gas-phase EI fragmentation FeH(CO)2 + e⁻ → [Fe(CO)2]⁺ + H + 2e⁻ | r2SCAN-D4//ωB97X-D3(BJ) (remark: not checked against measurements; a ground state's spin is unsure) | thermochemical threshold Eth(0 K): 9.17 eV
the aqueous cleavage of the Si-Ge bond of Si(GeH3)(OH)2-GeH3 (a cluster model of SiGe) by water (helped by NH3), 3 further explicit waters, etchant at 1 mol/L, associative path | ωB97M-V/SMD//B3LYP-D4 (remark: this method missed its lab check; in ωB97M-V/SMD it lies below a neighboring minimum, so is no barrier from that side) | Gibbs free energy change at 25 °C from the separated reactants to transition state 1 (Si-O bond-forming step): 54.9 kJ/mol | Gibbs free energy of TS2 (Si–Ge bond cleavage with H transfer) relative to the separated reactants at 25 °C: 50.9 kJ/mol